r²SCAN gives Ti5Co6In (space group Cmmm) a bulk elastic modulus of 161 GPa.
Boltzmann equation in PBEsol predicts that orthorhombic LGSe (temperature: 300) has a mean κ$_L$ at 300 K (BTE, PBEsol) of 5.19 W m⁻¹ K⁻¹, a lattice thermal conductivity along the least conductive direction at 300 K (BTE, PBEsol) of 4.94 W m⁻¹ K⁻¹, a lattice thermal conductivity anisotropy κ$_{max}$/κ$_{min}$ at 300 K (PBEsol, BTE) of 1.15, a mean relative phonon linewidth at 300 K (BTE, PBEsol) of 1.27 % and a coherence fraction κ$_C$/κ$_L$ at 300 K (PBEsol, BTE) of 1.94 %.